With r2SCAN, we obtain for ScRuAl$_4$ (space group Pmma) a closest Ru–Al contact distance of 2.36 angstrom and a closest Sc–Ru contact distance of 2.72 angstrom.
With r²SCAN+rVV10, we obtain for Pu4AsBr5 (space group C2/m) a closest Pu–As contact distance of 2.87 angstrom and a closest Pu–Br contact distance of 2.92 angstrom.
With r²SCAN+rVV10, we obtain for Tl$_2$ScInBr$_6$ (space group R$\bar{3}$) a closest Sc–Br contact distance of 2.64 angstrom, a closest In–Br contact distance of 3.18 angstrom and a closest Tl–Br contact distance of 3.33 angstrom.
Calculations on YPt$_2$Au (space group I$\bar{4}$m2) with r2SCAN yield a closest Pt–Au contact distance of 2.88 angstrom and a closest Y–Pt contact distance of 2.88 angstrom.
With r2SCAN, we obtain for CaLa$_2$Si$_6$ (space group P6/mmm) a nearest-neighbour spacing d(Si–Si) of 2.37 angstrom, a closest Ca–Si contact distance of 3.23 angstrom and a closest La–Si contact distance of 3.23 angstrom.
With r²SCAN+U, we obtain for BaSm$_2$CoO$_5$ (space group Immm) a closest Co–O contact distance of 1.90 angstrom, a closest Sm–O contact distance of 2.32 angstrom and a closest Ba–O contact distance of 2.94 angstrom.
With r2SCAN, we obtain for CuSc$_6$Se$_3$S$_2$ (space group C2/m) a closest Cu–Sc contact distance of 2.56 angstrom, a closest Sc–S contact distance of 2.63 angstrom and a closest Sc–Se contact distance of 2.73 angstrom.
Calculations on Ag$_2$MnCr$_2$Se$_6$ (space group C2/m) with r2SCAN yield a closest Mn–Se contact distance of 2.50 angstrom, a closest Cr–Se contact distance of 2.52 angstrom and a closest Ag–Se contact distance of 2.68 angstrom.
Calculations on MnPt$_7$Ge$_2$Bi$_2$ (space group I4/mmm) with r2SCAN yield a closest Pt–Ge contact distance of 2.43 angstrom, a closest Mn–Pt contact distance of 2.78 angstrom and a closest Pt–Bi contact distance of 2.81 angstrom.
Calculations on Ba$_2$NiRhSn$_4$ (space group Amm2) with r2SCAN yield a closest Ni–Sn contact distance of 2.67 angstrom, a closest Rh–Sn contact distance of 2.73 angstrom, a closest Ba–Rh contact distance of 3.46 angstrom and a closest Ba–Ni contact distance of 3.47 angstrom.
Calculations on AgIn$_5$Sn (space group C2/c) with r2SCAN yield a closest Ag–In contact distance of 2.92 angstrom and a closest In–Sn contact distance of 3.05 angstrom.
With r2SCAN, we obtain for DyYN$_2$ (space group P4/mmm) a closest Dy–N contact distance of 2.45 angstrom and a closest Y–N contact distance of 2.45 angstrom.
With r2SCAN, we obtain for CaPdCu$_2$Ga$_4$ (space group R$\bar{3}$m) a closest Cu–Ga contact distance of 2.49 angstrom, a closest Pd–Ga contact distance of 2.64 angstrom and a closest Ca–Ga contact distance of 3.09 angstrom.
Calculations on Sr$_2$CaRh$_4$As$_3$ (space group P$\bar{4}$m2) with r2SCAN yield a closest Rh–As contact distance of 2.39 angstrom, a closest Ca–Rh contact distance of 2.74 angstrom and a closest Sr–Rh contact distance of 3.18 angstrom.
With r²SCAN+rVV10, we obtain for La$_4$SnSeS$_2$ (space group P2/m) a closest La–S contact distance of 2.98 angstrom, a closest La–Se contact distance of 3.10 angstrom and a closest La–Sn contact distance of 3.13 angstrom.
With r2SCAN, we obtain for ScHfPd4Si2 (space group Amm2) a closest Pd–Si contact distance of 2.44 angstrom, a closest Hf–Si contact distance of 2.76 angstrom and a closest Sc–Si contact distance of 2.77 angstrom.
With r²SCAN+rVV10, we obtain for KBiCuBr$_5$ (space group C2/c) a closest Cu–Br contact distance of 2.41 angstrom, a closest Bi–Br contact distance of 2.84 angstrom and a closest K–Br contact distance of 3.22 angstrom.
Calculations on Na$_2$CaP$_2$O$_7$ (space group P$\bar{1}$) with r2SCAN yield a closest P–O contact distance of 1.52 angstrom, a closest Na–O contact distance of 2.28 angstrom and a closest Ca–O contact distance of 2.31 angstrom.
With r2SCAN, we obtain for Ag$_2$SiS$_3$ (space group C2/c) a closest Si–S contact distance of 2.15 angstrom and a closest Ag–S contact distance of 2.43 angstrom.
With r2SCAN, we obtain for Ba$_2$Fe$_2$P$_2$N (space group C2/m) a closest Fe–N contact distance of 1.85 angstrom, a closest Fe–P contact distance of 2.37 angstrom and a closest Ba–N contact distance of 2.85 angstrom.
With r2SCAN, we obtain for WNiRh (space group Imm2) a closest W–Rh contact distance of 2.62 angstrom and a closest W–Ni contact distance of 2.63 angstrom.
With r²SCAN+rVV10, we obtain for C$_8$H$_{26}$O$_4$Pt$_2$ (space group P$\bar{1}$) a closest H–O contact distance of 0.98 angstrom, a closest H–C contact distance of 1.09 angstrom, a closest C–O contact distance of 1.41 angstrom and a closest Pt–C contact distance of 2.01 angstrom.
With r2SCAN, we obtain for TiAlGe (space group Cmcm) a nearest-neighbour spacing d(Al–Al) of 2.65 angstrom and a closest Ti–Ge contact distance of 2.65 angstrom.
Calculations on VHBrCl$_6$ (space group P1) with r²SCAN+rVV10 yield a closest H–Cl contact distance of 1.30 angstrom, a closest V–Cl contact distance of 2.11 angstrom and a closest Br–Cl contact distance of 2.35 angstrom.